Computed values

- cubic ZrSc₃C₃O in No. 221: PBEsol with the coupling to phonons electronic specific heat coefficient γ 7.87 mJ/(mol K²)
- Ti3NbN4 in P63/mmc: PBEsol with the coupling to phonons electronic specific heat coefficient γ 15.77 mJ/(mol K²)
- tetragonal PdLaSi₃ in No. 107: PBEsol with the coupling to phonons electronic specific heat coefficient γ 4.65 mJ/(mol K²)
- Li3Nb7Pd2 in P4/mmm: PBEsol with the coupling to phonons electronic specific heat coefficient γ 35.38 mJ/(mol K²)
- cubic Mg₂Sc₂O in No. 227: PBEsol with the coupling to phonons electronic specific heat coefficient γ 7.05 mJ/(mol K²)
- tetragonal SnAl₂GaIr₈Sc₄ in No. 123: PBEsol with the coupling to phonons electronic specific heat coefficient γ 16.43 mJ/(mol K²)
- TiNb2S6 in P-3m1: PBEsol with the coupling to phonons electronic specific heat coefficient γ 27.15 mJ/(mol K²)
- CaNb2CN2 in P63/mmc: PBEsol with the coupling to phonons electronic specific heat coefficient γ 3.99 mJ/(mol K²)